Calculated properties

DFT (r2SCAN) gives Al<sub>3</sub>NiGe<sub>3</sub> (space group Cmmm) a formation energy of -0.15 eV/atom. DFT (r2SCAN) predicts that Co3Pt (space group Pmmn) has a magnetic moment of 1.51 μB/atom. r²SCAN+rVV10 gives Pt<sub>2</sub>HfMgSb<sub>2</sub> (space group R3m) a volume of 21.0 Å³/atom. r²SCAN+U predicts that TiCu<sub>3</sub>Cs<sub>2</sub>F<sub>12</sub> (space group R-3m) has a gain of a spin spiral over the lowest collinear order of 0.0 meV per magnetic atom, a twist of the spin spiral of 0 ° per nm and an angle from collinear of the spiral's nearest spins that turn of 0.00 °. DFT (r2SCAN) predicts that Rh<sub>13</sub>La<sub>8</sub>C<sub>6</sub> (space group P1) (NSP calculation) has a volume of 17.9 Å³/atom. DFT (r2SCAN) predicts that Fe<sub>2</sub>WP (space group I-42m) has a largest atomic moment of 2.66 μB, a magnetisation of 1.12 T, a size of the spin polarisation at Fermi level of 25 % and a lead of parallel spins over the best other order of 35.7 meV per magnetic atom. r²SCAN+rVV10 predicts that Sb<sub>2</sub>SiSe<sub>7</sub> (space group P2<sub>1</sub>) has a density of 4.69 g/cm³, an energy above competing phases of 23 meV/atom and a cohesive energy of 3.21 eV/atom. DFT (r2SCAN) gives PdSc2O4 (space group P21/c) a calculated least direct gap of 1.83 eV. hybrid DFT (HSE06) predicts that Ac<sub>5</sub>Ge<sub>8</sub> (space group Fdd2) has a density of 7.82 g/cm³ and an energy above competing phases of -20 meV/atom. r²SCAN+rVV10 predicts that In<sub>2</sub>PtSe<sub>5</sub> (space group I4<sub>1</sub>/amd) has a density of 6.70 g/cm³, an energy above competing phases of 24 meV/atom and a cohesive energy of 3.68 eV/atom. r²SCAN+rVV10 predicts that Ga<sub>2</sub>Ag<sub>3</sub>P<sub>3</sub> (space group Pm) has a volume of 18.9 Å³/atom. r²SCAN+rVV10 predicts that WOSe (space group P3m1) has a volume of 16.4 Å³/atom. DFT (r2SCAN) predicts that HfAg<sub>2</sub>O<sub>3</sub> (space group C2/m) has a magnetic moment of 0.00 μB/atom. DFT (r2SCAN) predicts that Cu<sub>2</sub>WBa (space group Pmma) has a formation energy of 0.06 eV/atom. hybrid DFT (HSE06) predicts that Re<sub>4</sub>La<sub>2</sub>SrO<sub>12</sub> (space group Pm) has a formation energy of -2.17 eV/atom. QSGW predicts that Hf<sub>2</sub>N<sub>2</sub>S (space group Immm) has a calculated band gap of 3.99 eV. DFT (r2SCAN) predicts that BiNbO4 (space group C2221) has a formation energy of -2.16 eV/atom. AFQMC on cohesion (with the RPA's size correction) predicts that ZnScGaZrN4 (space group P3m1) has a cohesive energy by AFQMC of 5.48 eV per atom and a share of the cohesive energy that comes from correlation of 43 %. r²SCAN+rVV10 gives B<sub>24</sub>C<sub>3</sub>O<sub>2</sub> (space group Cm) a formation energy of -0.42 eV/atom. r²SCAN+rVV10 predicts that GaBiO<sub>2</sub> (space group P2<sub>1</sub>/c) has a volume of 15.0 Å³/atom. RPBE against the same mixture relaxed again gives Pd<sub>5</sub>NiBa<sub>3</sub> (space group P-3m1) (compare: mixture) an energy in RPBE above the mixture of its competing phases of 56 meV per atom. r²SCAN+rVV10 gives HfPtTeSe<sub>6</sub> (space group P1) a volume of 26.6 Å³/atom. r²SCAN+U predicts that vanadium(III) oxide (space group P-1) has a density of 4.79 g/cm³. In experiments on V2O3 (R-3c), the density is 4.87 g/cm³ (293 K). r²SCAN+U predicts that MoVO<sub>3</sub> (space group R3c) has a formation energy of -2.20 eV/atom.